Ta2HfTiO8 (Immm)
functional: r²SCAN
density of electronic states g(E) within roughly 0.4 eV on either side of the Fermi level: 0.344 states/eV per atom
electron spin polarization in an energy window around E$_{F}$: 56.24 %
largest atomic spin magnetic moment: 0.797 μB

pyrite PdSe$_{2}$
functional: r2SCAN+rVV10
density of electronic states g(E) within roughly 0.4 eV on either side of the Fermi level: 0.541 states/eV per atom